Computed values

Task: estimate the rev-vdW-DF2 result for Ac2SiI2 [P-3m1].
Answer: volume 40.7 Å³ per atom